Computed values

| Crystal | Space group | Case | Theory | Remark | Trap level E_t − E_v (0/+) [eV] | Trap depth E_c − E_t (0/+) [eV] |
|---|---|---|---|---|---|---|
| tetragonal ordered AlSb0.5As0.5 | P-4m2, tetragonal | Na interstitial defect, ordered alloy | DD-RSH-CAM + a hydrogenic model with r2SCAN's band mass | a lower state may be missing; spin-orbit coupling matters here, and is left out; this method missed its lab check | 1.40 | 0.02 |
| theta-Al2O3 | C2/m, monoclinic | Mg incorporated on the Al sublattice, aluminum site having 6 oxygen neighbours, mean distance 1.93 Å, excess of spin-up over spin-down worth 2 μB at charge +1 and 1 μB at charge 0 | HISS | this method missed its lab check | 0.78 | 7.06 |